optB88-vdW//rev-vdW-DF2 run on reaction Ni(acac)2* → Ni(acac)* + acac* on Ni/Si-terminated NiSi(111) precovered with 2.6 H per nm², 1.54 nm² cell, acac: acetylacetonate (remark: the same calculation in rev-vdW-DF2 missed its lab check on clean surfaces' barriers; the layer rearranges into a higher form than its reference, and a lower one may exist; the path may rise further; only an estimate, as no saddle converged; DFT didn't follow the whole path) finished: ETS − EIS, with the adsorbed reactant as initial state = 0.69 eV, transition-state level on the energy profile, with the gas-phase reactant as zero = -1.91 eV
r2SCAN+rVV10//rev-vdW-DF2 run on loss of one H atom from adsorbed CH3CH2OH to the Ru(0001) surface, leaving CH3CHOH* and H*, at a CO precoverage of 9.8 per nm², surface cell area 1.02 nm² (remark: the same calculation in rev-vdW-DF2 missed its lab check on clean surfaces' barriers; the barrier may be too high, as the path starts above the reactants' lowest state) finished: ETS − EIS, with the adsorbed reactant as initial state = 1.33 eV
RPBE//rev-vdW-DF2 run on Rh(CH2CHCH2)(CO)2* → Rh(CH2CHCH)(CO)2* + H* on Rh(211) precovered with 7.5 O/nm², surface cell area 1.07 nm² (remark: the layer rearranges into a higher form than its reference, and a lower one may exist) finished: ETS − EIS, with the adsorbed reactant as initial state = 0.65 eV, transition-state level on the energy profile, with the gas-phase reactant as zero = 0.45 eV
RPBE//rev-vdW-DF2 run on the reaction CH3CH2OH* → CH2CH2OH* + H* on Mo(110) precovered with 3.6 PF3 per nm², 1.12 nm² cell finished: ETS − EIS, with the adsorbed reactant as initial state = 1.16 eV, reverse Ea relative to isolated adsorbed products = 1.31 eV, change in transition-state energy from the clean surface, with both energies relative to the gas = -0.09 eV
r2SCAN+rVV10//rev-vdW-DF2 run on C2H2(ads) → CHC(ads) + H(ads) on the Ir(100) surface (remark: the same calculation in rev-vdW-DF2 missed its lab check) finished: ETS − EIS, with the adsorbed reactant as initial state = 0.92 eV, transition-state level on the energy profile, with the gas-phase reactant as zero = -3.11 eV
optB88-vdW//rev-vdW-DF2 run on CH3NNH(ads) → CH3NN(ads) + H(ads) on the Pt(111) surface (remark: the same calculation in rev-vdW-DF2 missed its lab check) finished: ETS − EIS, with the adsorbed reactant as initial state = 0.67 eV, transition-state level on the energy profile, with the gas-phase reactant as zero = -0.94 eV
r2SCAN+rVV10//rev-vdW-DF2 run on decomposition of SiHI2* to SiI2* + H* over silicon-terminated Mo3Si(110) with preadsorbed fluorine (14.8 atoms/nm²), surface cell area 1.35 nm² (remark: the same calculation in rev-vdW-DF2 missed its lab check on clean surfaces' barriers; the surface itself rearranges; the layer rearranges into a higher form than its reference, and a lower one may exist; the layer has a lower arrangement that the search missed; may include a further rebuilding of the surface) finished: ETS − EIS, with the adsorbed reactant as initial state = 0.40 eV
RPBE//rev-vdW-DF2 run on surface reaction cyclo[CCHCHCHCH]* -> cyclo[CCCHCHCH]* + H* on the (131) face of C54 TiSi2, Si/Ti-terminated, in the a < b < c setting finished: ETS − EIS, with the adsorbed reactant as initial state = 1.13 eV
optB88-vdW//rev-vdW-DF2 run on splitting of chemisorbed NH3 into adsorbed NH2 and a hydrogen adatom on Si-terminated Mo5Si3(110) (remark: the same calculation in rev-vdW-DF2 missed its lab check) finished: ETS − EIS, with the adsorbed reactant as initial state = 0.92 eV, transition-state level on the energy profile, with the gas-phase reactant as zero = 0.00 eV
RPBE//rev-vdW-DF2 run on Co(CO)4* → Co(CO)3* + CO* step on Si-terminated CoSi2(111) already holding 2.7 N(CH3)2* per nm², surface cell area 1.12 nm² finished: ETS − EIS, with the adsorbed reactant as initial state = 0.42 eV, transition-state level on the energy profile, with the gas-phase reactant as zero = 0.42 eV
RPBE//rev-vdW-DF2 run on reaction SiH3CH3* → SiH2CH3* + H* on Si-terminated PtSi(011) (axes b < a < c) precovered with 3.8 CH2CHCH2 per nm², surface cell area 1.58 nm² (remark: the reactant is unbound in this method, so this means little) finished: ETS − EIS, with the adsorbed reactant as initial state = 1.39 eV
optB88-vdW//rev-vdW-DF2 run on reaction Al(acac)* → Al* + acac* on Al/Cu-terminated θ-CuAl2(101), acac: acetylacetonate (remark: the same calculation in rev-vdW-DF2 missed its lab check; DFT didn't follow the whole path) finished: ETS − EIS, with the adsorbed reactant as initial state = 0.71 eV
RPBE//rev-vdW-DF2 run on dissociation of adsorbed WO2Cl2 into WO2Cl* and Cl* on Si-terminated WSi2(112) (tetragonal phase) bearing 4.0 N(CH3)2 per nm², surface cell area 1.24 nm² (remark: the surface itself rearranges; the layer rearranges into a higher form than its reference, and a lower one may exist; the saddle has no imaginary mode on a rigid slab; the reactant is unbound in this method, so this means little) finished: ETS − EIS, with the adsorbed reactant as initial state = 0.62 eV
r2SCAN+rVV10//rev-vdW-DF2 run on the reaction AlI3* → AlI2* + I* on Al/Co-terminated CoAl(110) precovered with 3.3 CH2CHCH2 per nm², 0.91 nm² cell (remark: the same calculation in rev-vdW-DF2 missed its lab check on clean surfaces' barriers; the barrier may be too high, as the path starts above the reactants' lowest state; the saddle has no imaginary mode on a rigid slab; the slab's lower magnetic state isn't used) finished: ETS − EIS, with the adsorbed reactant as initial state = 1.27 eV, transition-state level on the energy profile, with the gas-phase reactant as zero = -1.25 eV, change in transition-state energy from the clean surface, with both energies relative to the gas = 2.46 eV
optB88-vdW//rev-vdW-DF2 run on SiCl4* → SiCl3* + Cl* on the Si-terminated TaSi2(10-12) surface with 6.5 CH3O/nm² preadsorbed, surface cell area 1.53 nm² (remark: the same calculation in rev-vdW-DF2 missed its lab check on clean surfaces' barriers; the barrier may be too high, as the path starts above the reactants' lowest state; the surface itself rearranges; the layer rearranges into a higher form than its reference, and a lower one may exist; the barrier may be too low, as DFT didn't follow the whole path) finished: ETS − EIS, with the adsorbed reactant as initial state = 1.24 eV, transition-state level on the energy profile, with the gas-phase reactant as zero = 0.80 eV
RPBE//rev-vdW-DF2 run on reaction NiCp(NO)* → Ni(Cp)* + NO* on Al/Ni-terminated NiAl(110) precovered with 22.4 Ni per nm², surface cell area 0.94 nm² (remark: the surface itself rearranges; the layer rearranges into a higher form than its reference, and a lower one may exist; an adsorbed state may be short-lived) finished: ETS − EIS, with the adsorbed reactant as initial state = 0.98 eV
RPBE//rev-vdW-DF2 run on reaction NiCp(NO)* → Ni(cyclo[CCHCHCHCH])(NO)* + H* on Al-terminated Ni2Al3(10-11) (remark: it probably has a faster way to split; only an estimate, as no saddle converged; further bonds break past the saddle) finished: ETS − EIS, with the adsorbed reactant as initial state = 0.77 eV, transition-state level on the energy profile, with the gas-phase reactant as zero = -1.14 eV
r2SCAN+rVV10//rev-vdW-DF2 run on surface reaction C2H5_ads → C2H4_ads + H_ads on HfN(100), Hf/N termination (remark: the same calculation in rev-vdW-DF2 missed its lab check) finished: ETS − EIS, with the adsorbed reactant as initial state = 1.23 eV
RPBE//rev-vdW-DF2 run on surface reaction RuHCl(CO)3_ads → RuCl(CO)3_ads + H_ads on RuAl(110), Al/Ru termination (remark: the top lies below the separated reactants or products) finished: ETS − EIS, with the adsorbed reactant as initial state = -0.21 eV
optB88-vdW//rev-vdW-DF2 run on reaction H2* → 2 H* on Ru/Si-terminated CsCl-type RuSi(110) precovered with 8.2 Cl per nm², surface cell area 0.97 nm² (remark: the same calculation in rev-vdW-DF2 missed its lab check on clean surfaces' barriers; the layer rearranges into a higher form than its reference, and a lower one may exist; the layer has a lower arrangement that the search missed; the surface itself rearranges; the search may have missed a lower arrangement of the layer) finished: ETS − EIS, with the adsorbed reactant as initial state = 0.89 eV
rev-vdW-DF2 run on reaction Si(CH3)3(OCH(CH2N(CH3)2)(CH3))* → Si(CH3)2(OCH(CH2N(CH3)2)(CH3))* + CH3* on Cu(111) (remark: this method missed its lab check) finished: ETS − EIS, with the adsorbed reactant as initial state = 1.75 eV, transition-state level on the energy profile, with the gas-phase reactant as zero = 0.81 eV
optB88-vdW//rev-vdW-DF2 run on dissociation step *SiH2N(CH3)2 → *N(CH3)2 + *SiH2 on the (0001) facet of Ti5Si3 terminated by both Si and Ti (remark: the same calculation in rev-vdW-DF2 missed its lab check; the program warned about an electronic state) finished: ETS − EIS, with the adsorbed reactant as initial state = 1.16 eV
optB88-vdW//rev-vdW-DF2 run on the reaction SiI2CH3* → SiICH3* + I* on Si-terminated ZrSi2(021) (axes c < a < b) (remark: the same calculation in rev-vdW-DF2 missed its lab check) finished: ETS − EIS, with the adsorbed reactant as initial state = 0.31 eV
RPBE//rev-vdW-DF2 run on reaction cyclo[CH2CHCHCHCHCH]* → C6H6* + H* on Mo/Si-terminated tetragonal MoSi2(110) finished: ETS − EIS, with the adsorbed reactant as initial state = 0.63 eV
optB88-vdW//rev-vdW-DF2 run on surface reaction Mo(C6H6)2(ads) → Mo(C6H6)(ads) + C6H6(ads) on Mo/N-terminated β-Mo2N(001) (remark: the same calculation in rev-vdW-DF2 missed its lab check; an adsorbed state has a lower form, perhaps behind a barrier; the path may rise further; a lower path, on which other bonds change too, may exist; only an estimate, as no saddle converged) finished: ETS − EIS, with the adsorbed reactant as initial state = 1.20 eV
optB88-vdW//rev-vdW-DF2 run on bond scission in CH2C(CH2)NCHC* giving CH2C(CH2)N* and CHC* on the Si-terminated (111) facet of NiSi2 bearing 15.6 Si adatoms per nm², surface cell area 1.15 nm² (remark: the same calculation in rev-vdW-DF2 missed its lab check on clean surfaces' barriers; the surface itself rearranges; the barrier may be too high, as the path starts above the reactants' lowest state) finished: ETS − EIS, with the adsorbed reactant as initial state = 1.25 eV
RPBE//rev-vdW-DF2 run on the reaction Al(C2H5)(dmap)* → Al(C2H5)* + dmap* on Al/Cu-terminated η2-CuAl(001) (axes b < c < a), dmap: 1-dimethylamino-2-propoxide (remark: DFT didn't follow the whole path) finished: ETS − EIS, with the adsorbed reactant as initial state = 0.92 eV
rev-vdW-DF2 run on reaction Sc(N(CH3)2)3* → Sc(CH3NCH2)(N(CH3)2)2* + H* on Al/Sc-terminated Al3Sc(111) precovered with 15.3 Al per nm², surface cell area 2.03 nm² (remark: this method missed its lab check on clean surfaces' barriers; the surface itself rearranges; an adsorbed state may be short-lived; the barrier may be far too high, as the path may not begin at the reactant's lowest pose; only an estimate, as no saddle converged) finished: ETS − EIS, with the adsorbed reactant as initial state = 1.29 eV
rev-vdW-DF2 run on the reaction SiFI* → SiF* + I* on Si-terminated HfSi(210) (axes b < c < a) (remark: this method missed its lab check) finished: ETS − EIS, with the adsorbed reactant as initial state = 0.38 eV
RPBE//rev-vdW-DF2 run on SiH2I2* scission to SiH2I* + I* on Si-terminated RhSi (011) (MnP structure type, axis convention b < a < c) precovered by 10.1 F nm⁻², surface cell area 1.58 nm² (remark: the surface itself rearranges; the layer rearranges into a lower form than its reference; the layer has a lower arrangement that the search missed; the barrier may be too high, as the path starts above the reactants' lowest state; counts from the reactant's rearranged layer; the top may be too high, as its layer is in a higher form than the reactant's; may include a further rebuilding of the surface) finished: ETS − EIS, with the adsorbed reactant as initial state = 4.18 eV